Computed values

[GGA-PBEsol] CsMg2Cu2As3 in Pmmm, orthorhombic: volume = 22.6 A^3/atom
[MACE-MPA-0 (machine-learned potential)] CdGa4Sb4S in R3m, rhombohedral, uniaxially strained by +0.8% along [11-20]: volume = 29.3 A^3/atom
[SCAN+rVV10] GaBiSe4 in Cmmm, orthorhombic (remark: doubtful: it relaxed to a cell whose proportions differ from the given one's by over 8%): volume = 26.7 A^3/atom
[HSE] Fe6GaMg in P4/mmm, tetragonal (remark: doubtful: it relaxed to a cell whose proportions differ from the given one's by over 8%): volume = 13.3 A^3/atom
[PET-OMat-S (machine-learned potential)] Ag3Cu4 in I4/mmm, tetragonal, -1% isotropic strain within the (001) plane: volume = 14.3 A^3/atom
[GGA-PBEsol] TaNbSi3C5 in P3m1, trigonal, uniaxially strained by -2% along [1-100]: volume = 11.7 A^3/atom
[r²SCAN] chalcopyrite ZnSiAs2 in I-42d, tetragonal, -2.4% isotropic strain within the (110) plane: volume = 20.8 A^3/atom
[GGA-PBEsol] chalcopyrite CdSnAs2 in I-42d, +3% biaxial strain in the (001) plane: volume = 28.6 A^3/atom